[PBE+D3(BJ)] PtS2 in P-3m1, sheet, 3 layers: electron affinity = 4.81 eV
[DFT (PBEsol)] w-BN (11-20), 5.1 Å thick layer: electron affinity = 2.78 eV; vs measured: BN (cubic, F-43m): electron affinity -0.3 eV
[HSE06@PBE] Bi2SSeTe in R3m, sheet, 3 layers (remark: doubtful): electron affinity = 5.43 eV
[DFT (PBEsol)] chalcopyrite CdGeP2 in I-42d, (110) surface, 4.0 Å film: electron affinity = 4.42 eV; vs measured: CdGeP2 (chalcopyrite, I-42d): electron affinity 3.98 eV
[HSEsol] HfTiO4 (100) in I-4m2, 3.9 Å thick layer: electron affinity = 2.90 eV
[HSE06@PBE] CaFCl in P63/mmc, (11-20) surface, 7.9 Å film: electron affinity = 1.31 eV
[HSE06+D4] MgO, (10-10) film, about 12 Å thick, with Zn for the outermost Mg: electron affinity = 2.85 eV
[HSE06@PBE] CdZnS2 in R3m, (11-20) surface, 6.0 Å film: electron affinity = 3.71 eV